When tetragonal lead titanium oxide (under biaxial strain of +1.5% in the (110) plane) is calculated with HSE (remark: doubtful: it relaxed to a cell whose proportions differ from the given one's by over 8%), the calculated smallest valence-to-conduction band gap at the same k-point is 3.996 eV, the strain-induced change in total energy is 2.585 meV/atom and the average in-plane normal stress (+ tensile, − compressive) is 2.579 GPa.
We ran SCAN on Ba4Sn2SeS7 in P1 (remark: doubtful: the cells may differ in a second way, such as a distortion that only some of them made, so their differences needn't come from the stated change) and found that its calculated smallest valence-to-conduction band gap at the same k-point is 2.508 eV.
We ran GGA-PBEsol on ZnMgSSe in R3m, No. 160 and found that its calculated smallest valence-to-conduction band gap at the same k-point is 1.559 eV.
When B4P3Sb in P3m1 (-0.5% uniaxial strain along [1-100]) is calculated with HSE12s, the calculated smallest valence-to-conduction band gap at the same k-point is 1.926 eV, the strain-induced change in total energy is 0.375 meV/atom and the uniaxial tensile stress (negative in compression) is -1.844 GPa.
We ran DSH on VNO2F6 in Cmmm, No. 65 (at 1 gigapascals) and found that its calculated smallest valence-to-conduction band gap at the same k-point is 8.111 eV.
We ran LAK on Bi2Sr2RbCs in P4mm, No. 99 and found that its calculated smallest valence-to-conduction band gap at the same k-point is 0.876 eV.
We ran HSE12 on CaGa2TiO6 in R3 and found that its calculated smallest valence-to-conduction band gap at the same k-point is 5.555 eV.
When CdMgTe2 in Pmn2_1, No. 31 is calculated with HISS, the calculated smallest valence-to-conduction band gap at the same k-point is 2.661 eV.